Calculated properties

r2SCAN+U predicts that FeP3O11 (C2/c) has a Néel transition temperature of 27 K, a magnetic ordering temperature in the mean-field approximation of 37 K, a Curie–Weiss θ of -37 K, a width of the magnon spectrum of 3.8 meV, a highest magnon speed of 2.5 km/s and a slowest spin-wave velocity v$_{sw}$ of 1.6 km/s.

GW (G₀W₀@r2SCAN) predicts that MgSb2S4 (C2/m) has a calculated band-gap energy of 2.2 eV.

r2SCAN gives GaMg$_{2}$As (Cm, #8) a DOS at E$_{F}$ of 0.097 per eV per atom.

r2SCAN+rVV10 shifted to the HSE06 gap gives Np$_{3}$YRb$_{4}$S$_{8}$ (R$\bar{3}$m, #166) a calculated absorption onset relative to the band gap of 0.06 eV, a direct absorption edge (α = 10 μm⁻¹) of 2.04 eV, a direct-transition absorption coefficient α(589 nm) of 10 per μm and a theoretical maximum power conversion efficiency of a 0.5 μm thick solar cell from direct absorption of 29.7 %.